crystal, space group, theory, result
Zn-In compound Zn₅In, No. 123, r2SCAN, field gradient Vzz (In) 6.72 ×10²¹ V/m²; field gradient's asymmetry (In) 0.00; quadrupole coupling size (In) 125 MHz; highest NQR line (In) 20.9 MHz
manganese oxide Mn₄O₇, No. 2, HSE06, computed band gap 1.14 eV